1. cubic CdO (cadmium oxide) (space group Fm$\bar{3}$m, no. 225), (001) facet, 7.1 Å thick: r²SCAN surface energy 0.77 J/m² [lab value: CdO (Fm-3m): mean surface energy 0.5 J/m² (rough surface enthalpy from heat of dissolution of powder, heat of solution calorimetry)]
2. trigonal Mg$_{2}$Al$_{2}$Se$_{5}$ (space group P$\bar{3}$m1, no. 164), 2D slab, 2L: PET-OMAD-S+D3(BJ) (machine-learned potential) cleavage energy 0.43 J/m²
3. orthorhombic Sr$_{2}$Sn (space group Pnma, no. 62), (001) facet, 5.0 Å thick: HSE06 computed band gap 0.19 eV
4. RbLi₂BiCl₆ (space group R3̄, No. 148): EV93 mean electron mass 1.25 electron masses
5. rhombohedral Zr$_{4}$NbCN$_{4}$ (space group R$\bar{3}$m, no. 166), neutral antisite niobium on the zirconium sublattice (Nb$_\text{Zr}$) (next to 6 N), 30-site supercell: r2SCAN+SOC density of states within about 0.4 eV of the Fermi level 0.272 states/eV per atom
6. monoclinic Cs$_{2}$Tl$_{3}$Cl$_{5}$ (space group C2/m, no. 12): PBEsol lowest optical phonon at the zone centre (negative if imaginary) 18.45 cm⁻¹
7. cubic Cr$_{4}$SnSe$_{8}$ (space group F$\bar{4}$3m, no. 216), neutral vacant chromium site (Va$_\text{Cr}$), 26-site supercell: PBEsol+DMFT largest lasting moment of a d shell in the paramagnet 3.135 μB, largest instantaneous moment of a d shell 3.374 μB
8. monoclinic Ba$_{2}$Pt$_{3}$ (space group C2/c, no. 15), neutral vacant platinum site (Va$_\text{Pt}$) (site 2 of 2), supercell size: 30 atoms, chemical potential limit: Ba-rich: PBEsol defect formation energy 0.54 eV